Simulation summary

## MgZn2Se3 (space group Cc)
DFT-r2SCAN results
single-axis rms displacement u_rms (Mg, 298 K): 0.118 angstrom
single-axis rms displacement u_rms (Zn, 298 K): 0.117 angstrom
single-axis rms displacement u_rms (Se, 298 K): 0.103 angstrom